Ruddlesden-Popper Sr5Ti4O13 with 2 Ba for Sr in 2 formula units, lowest arrangement found, stress-free, space group Aea2, the ideal Ruddlesden-Popper cell's axes a ≤ b, single domain at 0 K and fixed strain; LDA (remark: the same calculation in r2SCAN+rVV10 missed its lab check; a very soft mode makes the permittivity uncertain along one axis; functionals disagree on whether it's polar; the cell is polar, so this may be a frozen ferroelectric's response); lowest principal static permittivity: 47.9; middle principal static permittivity: 730; highest principal static permittivity: 1030
perovskite SrZrO3 with 1 Ga for Zr and 1 Ta for Zr in 8 formula units, lowest arrangement found, stress-free, space group P-1, pseudocubic axes a ≤ b ≤ c, single domain at 0 K and fixed strain; r²SCAN+rVV10 with PBEsol's Born charges and ε∞ (remark: this method missed its lab check); lowest principal static permittivity: 30.6; middle principal static permittivity: 36.0; highest principal static permittivity: 51.0
Ti_Mg + V_Mg co-doped rocksalt MgO (2 and 2 per 16 f.u.), lowest arrangement found, stress-free, space group C2/m, pseudocubic axes a ≤ b ≤ c, single domain at 0 K and fixed strain; LDA (remark: the same calculation in r2SCAN+rVV10 missed its lab check; r2SCAN+rVV10 misses the rise in permittivity seen in real (Be,Mg)O films); lowest principal static permittivity: 10.6; middle principal static permittivity: 15.5; highest principal static permittivity: 18.9
Ba4Hf3O10 in the Ruddlesden-Popper structure, (001) film at +2% biaxial strain, space group Cmce, the ideal Ruddlesden-Popper cell's axes a ≤ b, single domain at 0 K and fixed strain; PBEsol (remark: not checked against measurements; functionals give different space groups); lowest principal static permittivity: 23.2; middle principal static permittivity: 67.1; highest principal static permittivity: 82.4
perovskite SrZrO3 containing 2 K-for-Sr substitution(s) and 1 O vacancy among 8 formula units, lowest arrangement found, stress-free, space group Pm, pseudocubic axes a ≤ b ≤ c, single domain at 0 K and fixed strain; PBEsol (remark: the same calculation in r2SCAN+rVV10 missed its lab check; the cell is polar, so this may be a frozen ferroelectric's response); lowest principal static permittivity: 31.9; middle principal static permittivity: 34.7; highest principal static permittivity: 38.9
perovskite-type SrTiO3/SrHfO3 superlattice with (110) interfaces, 3 and 1 cation planes in turn, stress-free, space group P21, pseudocubic axes a ≤ b, single domain at 0 K and fixed strain; LDA (remark: the same calculation in r2SCAN+rVV10 missed its lab check; the cell is polar, so this may be a frozen ferroelectric's response; omits the quantum motion that keeps real SrTiO3 non-polar); lowest principal static permittivity: 56.1; middle principal static permittivity: 73.6; highest principal static permittivity: 109
a (110) superlattice of perovskite SrTiO3 and SrZrO3, 3 and 1 cation planes in turn, stress-free, space group P21, pseudocubic axes a ≤ b, single domain at 0 K and fixed strain; PBEsol (remark: the same calculation in r2SCAN+rVV10 missed its lab check; the cell is polar, so this may be a frozen ferroelectric's response; omits the quantum motion that keeps real SrTiO3 non-polar); lowest principal static permittivity: 39.1; middle principal static permittivity: 94.0; highest principal static permittivity: 158
rutile TiO2 with 1 Gd for Ti and 1 F for O in 16 formula units, lowest arrangement found, stress-free, space group Cm, the ideal rutile cell's axes a ≤ b, single domain at 0 K and fixed strain; PBEsol (remark: the same calculation in r2SCAN+rVV10 missed its lab check; the rutile cell can't hold a distortion that may lower it; the cell is polar, so this may be a frozen ferroelectric's response; undoped rutile TiO2 comes out much too soft); lowest principal static permittivity: 51.3; middle principal static permittivity: 230; highest principal static permittivity: 260
B1-MgO/B1-ZnO (110) superlattice, 3 and 1 cation planes in turn, stress-free, space group Pmmm, pseudocubic axes a ≤ b, single domain at 0 K and fixed strain; LDA (remark: not checked against measurements; r2SCAN+rVV10 misses the rise in permittivity seen in real (Be,Mg)O films); lowest principal static permittivity: 11.5; middle principal static permittivity: 11.8; highest principal static permittivity: 12.6
a (110) superlattice of perovskite BaTiO3 and BaZrO3, 3 and 1 cation planes in turn, stress-free, space group Pmm2, pseudocubic axes a ≤ b, single domain at 0 K and fixed strain; PBEsol (remark: the same calculation in r2SCAN+rVV10 missed its lab check; the cell is polar, so this may be a frozen ferroelectric's response); lowest principal static permittivity: 25.5; middle principal static permittivity: 161; highest principal static permittivity: 229
rutile TiO2 with 1 Ti replaced by Bi and 1 O by F in a supercell of 16 formula units, lowest arrangement found, stress-free, space group Fmm2, the ideal rutile cell's axes a ≤ b, single domain at 0 K and fixed strain; r²SCAN+rVV10 with PBEsol's Born charges and ε∞ (remark: this method missed its lab check; the rutile cell can't hold a distortion that may lower it; a very soft mode makes the permittivity uncertain along one axis; functionals disagree on whether it's polar; the cell is polar, so this may be a frozen ferroelectric's response; undoped rutile TiO2 comes out much too soft); lowest principal static permittivity: 39.8; middle principal static permittivity: 421; highest principal static permittivity: 475